Calculated properties

cesium potassium silver antimonide (Cs₃K₂AgSb₂) (space group R-3m, no. 166) (-3% biaxial strain parallel to (0001)) was studied in hybrid DFT (HSE06), where its average volume per atom equals 40 Å³ per atom. cesium neodymium selenide (CsNdSe₂) (space group R-3m, no. 166) was studied in r2SCAN0, where its average volume per atom equals 35 Å³ per atom.